{"compound": "Mn3PtNi4", "space_group": "Cmmm", "system": "Ag substituting for Pt, 1 in 4", "method": "DFT (r2SCAN)", "a-axis lattice constant [Å]": 5.493, "unit-cell parameter b [Å]": 10.96, "c-axis length [Å]": 3.315, "average distance from the impurity site to the 12 nearest atoms [Å]": 2.651, "change in cell volume per atom [%]": 0.382}
{"compound": "Mg₂Ir₂Si", "space_group": "P4/mbm, tetragonal", "method": "DFT-PBEsol", "remark": "without LO-TO splitting", "highest Γ-point phonon frequency [1/cm]": 445}
{"compound": "ScInS₃", "system": "2D sheet", "method": "DFT (r2SCAN)", "conduction band minimum below the vacuum level [eV]": 4.5}
{"compound": "VSn₂S₂Se₄", "space_group": "Cm, monoclinic", "system": "2D sheet, 2-layer stack", "method": "r2SCAN+D3(BJ)", "mean density of states in a window of roughly ±0.2 eV centred on EF [states/eV per atom]": 0.247, "degree of spin polarisation around EF [%]": 77.94, "maximum site-projected spin moment [μ_B]": 1.286}
{"compound": "Cd3Zn3TeS3Se2", "space_group": "Cm", "method": "DFT (r2SCAN)", "remark": "doubtful", "hole effective mass (harmonic mean over directions) [m_0]": 0.320}
{"compound": "Sc₁₂FeAl₃", "space_group": "P4/mmm, tetragonal", "system": "Mn_Sc center (site 2 of 5), substitution level 1/24", "method": "DFT-PBEsol", "mean density of states in a window of roughly ±0.4 eV centred on EF [states/eV per atom]": 1.279, "degree of spin polarisation around EF [%]": -9.19, "maximum site-projected spin moment [μ_B]": 2.933}
{"compound": "scandium aluminate perovskite", "system": "Pb_Sc center, substitution level 1/8", "method": "DFT-PBEsol", "net μ_spin per cell [μ_B]": 1, "maximum site-projected spin moment [μ_B]": 0.191}
{"compound": "Sc3RuPt2", "system": "(10-10) film, about 12 Å thick ({211} on the underlying cubic axes)", "method": "MS1", "mean density of states in a window of roughly ±0.2 eV centred on EF [states/eV per atom]": 0.501}
{"compound": "CrMo₂CN₂", "space_group": "P6̄m2, hexagonal", "method": "hybrid DFT (HSE06)", "remark": "doubtful: it includes the strain energy of another functional's geometry", "formation energy from the elements [eV/atom]": -0.1}
{"compound": "Zn₃Cd₃SnGe₅As₁₂", "space_group": "P1, triclinic", "method": "CAM-B3LYP", "computed bandgap [eV]": 2.9}
{"compound": "La₃Co₂In₄", "space_group": "P3, trigonal", "system": "La_Co[0] center (6-fold site), 27 atoms per supercell, pure elements as reference", "method": "PET-OMat-S (machine-learned potential)", "formation energy E_f [eV]": 0.9}
{"compound": "Co₃Tl₂O₈", "space_group": "C2/m, monoclinic", "method": "r2SCAN+rVV10", "volume [Å³/atom]": 11}
{"compound": "CuHg₂GaS₄", "space_group": "I4̄2m, tetragonal", "method": "SevenNet-0 (machine-learned potential)", "formation energy from the elements [eV/atom]": -0.3}
{"compound": "CuRh₂Sn₂", "space_group": "Pmma, orthorhombic", "system": "V_Rh[0] center (10-fold site), calculated in a cell of 30 atoms", "method": "DFT (r2SCAN)", "mean density of states in a window of roughly ±0.4 eV centred on EF [states/eV per atom]": 0.449}
{"compound": "La₃TiBi₅", "space_group": "P6₃/mcm, hexagonal", "system": "Sc_La center, substitution level 1/12", "method": "r2SCAN+SOC", "remark": "doubtful: it includes the strain energy of another functional's geometry", "substitution energy [eV]": 1.6}
{"compound": "Ca₂MnI₆", "system": "2D sheet", "method": "r2SCAN+rVV10", "computed maximum gap around the Fermi energy [eV]": 3.044, "computed E_gap (HOMO-LUMO) [eV]": 3.044}
{"compound": "TaRuO₄", "space_group": "I4₁md, tetragonal", "system": "(1 1 0) facet, film thickness 7.2 Å", "method": "hybrid DFT (HSE06)", "remark": "doubtful", "conduction band minimum below the vacuum level [eV]": 6.0}
{"compound": "In2TeSe", "space_group": "R-3m", "system": "Cl substituting for Se, 1 in 7", "method": "DFT (r2SCAN)", "mean density of states in a window of roughly ±0.4 eV centred on EF [states/eV per atom]": 0.453}
{"compound": "CoAl12", "space_group": "Im-3", "method": "MACE-MPA-0 (machine-learned potential)", "wavenumber of the lowest-lying optical phonon at the Brillouin zone centre (negative if imaginary) [1/cm]": 103.7}
{"compound": "cubic BaFeO3", "space_group": "Pm-3m", "system": "Mn substituting for Fe, 1 in 7", "method": "DFT-PBEsol", "mean density of states in a window of roughly ±0.4 eV centred on EF [states/eV per atom]": 0.275, "degree of spin polarisation around EF [%]": 2.71, "net μ_spin per cell [μ_B]": 24.5, "maximum site-projected spin moment [μ_B]": 2.770}
{"compound": "CaFeNiAs₂", "space_group": "I4̄m2, tetragonal", "system": "(1 0 0) facet, film thickness 7.9 Å", "method": "DFT (r2SCAN)", "remark": "not the ground state", "net spin moment [μ_B/atom]": 0.6}
{"compound": "Sc₂IrAl", "space_group": "P4/mmm, tetragonal", "method": "DFT (LDA)", "mean density of states in a window of roughly ±0.2 eV centred on EF [states/eV per atom]": 0.510, "average band velocity magnitude at EF [10⁵ m/s]": 4.647}
{"compound": "Zn₆S₅Se", "space_group": "P31m, trigonal", "system": "(101̄0) facet, film thickness 11.4 Å", "method": "hybrid DFT (HSE06)", "conduction band minimum below the vacuum level [eV]": 3.2}
{"compound": "ordered SrGa₀.₅Al₃.₅", "space_group": "P4̄m2, tetragonal", "system": "Sn_Ga center, substitution level 1/4", "method": "DFT (r2SCAN)", "a-axis lattice constant [Å]": 4.485, "c-axis length [Å]": 11.13, "average distance from the impurity site to the 4 nearest atoms [Å]": 2.778, "change in cell volume per atom [%]": 1.332}